amorphous HfO2 with 6.7 OH per nm², reaction O-H* + HfCl4 → O-HfCl3* + HCl at a full inhibitor layer of bis(dimethylamino)dimethylsilane (bound by SiMe2(NMe2)2 + H* → SiC4H12N* + C2H7N; 1.7 per nm²), 1.19 nm² cell | r2SCAN+rVV10 (remark: not checked against measurements; one patch of a glass that a learned potential made) | saddle-point energy relative to the isolated reactants: -0.73 eV | barrier height measured from the adsorbed state: 1.46 eV | shift of the transition-state energy by the inhibitor, inhibited less uninhibited surface, each at its best site: 0.91 eV
amorphous indium gallium oxide with an atomic In:Ga ratio of 3:1, O atom (bonded to 3 In; 3.27 Å from the defect) at interstitial H (charge -1; as a hydroxyl; nearest metals In at 2.7 Å, In at 2.7 Å, In at 2.7 Å, Ga at 2.8 Å and In at 3.2 Å) | LAK on r2SCAN geometries (remark: such values missed their lab check; a learned potential made the glass; metals trap two of the electrons, and in HSE06 such forms are almost never as stable as charge +1; includes a lasting rearrangement of the glass) | C_Q(¹⁷O): -1.99 MHz
reaction MoO(EtCp)* → Mo(EtCp)* + O* on Mo(110) | harmonic transition-state theory on RPBE//rev-vdW-DF2 | log₁₀ of the forward rate constant k_f (s⁻¹) at 200 °C: 8.5 | log₁₀ of the forward rate constant k_f (s⁻¹) at 300 °C: 9.4 | log₁₀ of the forward rate constant k_f (s⁻¹) at 400 °C: 10.0 | log10 of the reverse rate constant in s⁻¹ at 300 °C, per site at unit coverages: 11.4
Pt_ad on free-standing ML 2H-MoTe2 | rev-vdW-DF2 (remark: the same atoms are lower as another defect; such values missed their lab check) | (0/1−) defect level above the top of the valence band: 1.39 eV | (0/1−) defect level below the bottom of the conduction band: -0.28 eV | vacuum-aligned ε(0/-1): -3.69 eV
bare tungsten(110), reaction HfCl4 → HfCl3* + Cl* at a full inhibitor layer of butyl(dimethylamino)dimethylsilane (bound by SiMe2(nBu)(NMe2) → SiC8H20N* + ½ H2; 2.0 per nm²), A = 1.48 nm², P = 10 Pa | transition-state theory on r2SCAN+rVV10 (remark: not checked against measurements; from a constrained structure, not a true saddle; the inhibitors move aside, over an unknown barrier; the top may be a constrained point on the way into the layer; with estimated vibrations) | log10 of the reverse rate constant in s⁻¹ at 250 °C: 2.9 | log10 of the forward rate per site in s⁻¹ at 250 °C, ignoring the reverse reaction: 4.1
amorphous Si2N2O with 1.7 NH2, 3.4 OH and 3.4 NH per nm², reaction BuSH → SBu* + H* (by S-H scission, opening one of the surface's Si-N bonds; BuSH = butanethiol), 1.18 nm² cell | HSE06-D3(BJ)//r2SCAN+rVV10 (remark: not checked against measurements; its edge-sharing tetrahedra may be unusually reactive; one patch of a glass that a learned potential made; the slab has a lower form) | reaction energy from the separated reactants to the adsorbed products: -0.95 eV
bare NiAl(110), Si atom (in H7NSi3; bonded to 2 H and N, and to Ni of the surface) of reacted trisilylamine (split into H7NSi3 (on Al and Ni) and 2 × H (on Ni)), coverage 1.08 per nm² | PBEsol ΔSCF on r2SCAN+rVV10 geometries (remark: its lab check passed, but had no case like this; other products may be lower) | binding energy of the Si 2p3/2 photoemission line (zero at the Fermi level, calibrated using one measured line): 100.29 eV
RuCl2(CO)2 on I-precovered Ru(0001) (4.9 I/nm²), cell cross-section 1.02 nm^2 | rev-vdW-DF2 | Bader charge on the adsorbate (net): -0.53 e | work-function difference between the surface with and without the adsorbate: 0.48 eV | highest-frequency harmonic mode of the adsorbate: 2000 cm-1
the reaction WO2* → WO* + O* on Si-terminated tetragonal WSi2(112) | r2SCAN+rVV10//rev-vdW-DF2 (remark: this method puts whole depositions too far uphill; the surface itself rearranges) | energy change of the surface reaction, each species adsorbed on its own: 0.24 eV
reaction cyclo[C(CH2CH3)CH2CH2CHCH]* → EtCpH* + H* on Si-terminated IrSi(011) (axes b < a < c), EtCpH: 1-ethylcyclopentadiene | rev-vdW-DF2 | C-H separation at the saddle point for the dissociating bond: 1.77 Å | modulus of the imaginary harmonic frequency of the transition structure on a rigid slab: 387 cm-1 | q_ads(TS), net Bader charge: -0.99 e | zero-point energy correction to the forward activation energy: -0.19 eV
Ir(111) with its terrace covered by 3.9 Br per nm², etch step *IrBr2 + *Br → IrBr3(g) (the Ir is an adatom, and takes Br from the terrace), 1.02 nm^2 surface supercell | rev-vdW-DF2//r2SCAN+rVV10 (remark: not checked against measurements; its electronic state is in doubt; the open-shell product is less sure) | reaction energy to the separated products: 4.64 eV | energy change on desorption of the gaseous product: 4.61 eV
reaction MoH(NH2)Cp2* + H* → Mo(NH2)Cp2* + H2* on Mo/N-terminated β-Mo2N(001) | r2SCAN+rVV10//rev-vdW-DF2 (remark: the same calculation in rev-vdW-DF2 missed its lab check; further bonds break past the saddle) | transition-state energy relative to the separately adsorbed reactants: 1.31 eV
an O vacancy holding one H in amorphous Ga-Zn oxide (Ga:Zn = 1:2), charge 0, with H bonded to Ga at 1.60 Å, and 2.73 Å from the nearest O | r2SCAN (remark: a learned potential made the glass) | net Bader charge of H: -0.44 e
underdense amorphous InGaZnO4 of density 5.53 g/cm³, O atom (bonded to 2 In and 1 Ga; 2.61 Å from the defect) at interstitial H (charge -1; as a hydroxyl; nearest metals In at 2.5 Å, Ga at 2.5 Å, Ga at 2.6 Å, Zn at 2.6 Å and In at 3.1 Å) | r2SCAN (remark: such values missed their lab check; a learned potential made the glass; metals trap two of the electrons, and in HSE06 such forms are almost never as stable as charge +1; includes a lasting rearrangement of the glass) | C_Q(¹⁷O): 5.14 MHz | asymmetry parameter of the nuclear quadrupole interaction: 0.53
surface step CH2N(ads) → HCN(ads) + H(ads) on CsCl-structured RuSi(110) with mixed Ru/Si termination | optB88-vdW//rev-vdW-DF2 (remark: the same calculation in rev-vdW-DF2 missed its lab check) | activation barrier relative to the adsorbed reactant: 1.52 eV
aluminum arsenide (AlAs), F on the As site | HSE06 | q_max (stable charge states): 2 e | lower limit of the stable charge states: 0.00 e